Calculated properties

We ran PBE+D3(BJ) on a sheet of In2SeS (P-3m1) (3 layers) (remark: doubtful) and found that its electron affinity is 4.83 eV. We ran MS2 on the (1 1 0) facet of zinc-blende SnGe (10.8-Å-thick slab passivated with hydrogen) and found that its electron affinity is 3.85 eV. We ran DFT (LDA) on the (1 0 1) facet of t-hafnium oxide (d_slab = 11.9 Å) and found that its electron affinity is 2.94 eV. Measurements on HfO2 (phase not stated) find an electron affinity of 2.5 eV. When the (0 0 1) facet of ZnAs (zinc monoarsenide) (Pbca, No. 61) (d_slab = 11.5 Å) is calculated with HSE06@PBE, the electron affinity is 3.99 eV. We ran HSE06@PBE on the (1 1 0) facet of HfSiO4 (hafnium silicate) (F-43m, No. 216) (d_slab = 8.7 Å) and found that its electron affinity is 4.65 eV. When the (0 0 1) facet of anatase-type zirconia (d_slab = 5.3 Å) is calculated with HSE06@PBE, the electron affinity is 1.53 eV. Measurements on ZrO2 (phase not stated) find an electron affinity of 2.4 eV. We ran DFT-PBEsol on the (11-20) facet of Si2CGe (P3m1, No. 156) (d_slab = 6.8 Å) and found that its electron affinity is 4.39 eV. When the (11-20) surface of ScAgS2 (R3m) (7.4 Å film) is calculated with DFT-PBE, the electron affinity is 4.00 eV. When the (100) surface of SnGeO4 (Cmmm) (12.9 Å film) is calculated with HSE06@PBE, the electron affinity is 6.97 eV. We ran RPBE on the (1 1 0) facet of ZnTe (zinc telluride) (F-43m, No. 216) (d_slab = 12.9 Å) and found that its electron affinity is 3.11 eV. As measured, ZnTe (cubic, F-43m) has an electron affinity of 3.5 eV. We ran hybrid DFT (HSE06) on the (11-20) facet of GaInSb2 (P3m1, No. 156) (d_slab = 6.7 Å) and found that its electron affinity is 4.24 eV. We ran hybrid DFT (HSE06) on the (10-10) surface of wurtzite AlP (P63mc) (16.7 Å film) and found that its electron affinity is 3.59 eV. We ran DFT (r2SCAN) on the (1 1 0) facet of zinc-blende SiGe (6.0-Å-thick slab passivated with hydrogen) and found that its electron affinity is 3.10 eV. When the (11-20) facet of NaBiF4 (sodium bismuth fluoride) (R-3m, No. 166) (d_slab = 8.2 Å) is calculated with PBEsol+D3(BJ), the electron affinity is 2.40 eV. When a nanosheet of SnPb3I8 (P2/m, No. 10) (1 ML) is calculated with PBE+D3, the electron affinity is 3.81 eV. When the (1 0 0) facet of rutile tin dioxide (P4_2/mnm, No. 136) (d_slab = 14.5 Å) is calculated with DFT-PBEsol, the electron affinity is 6.84 eV. Measurements on SnO2 (P42/mnm) find an electron affinity of 4.8 eV.